compound, symmetry, case, theory, result
LiRbBr2, Immm, at 1.5 GPa, HSE06+BSE, refractive index at λ = 589 nm from the Bethe–Salpeter equation 1.845
Zn4PbS4Te, R3m, -, PBEsol, V/N 23.2 Å³/atom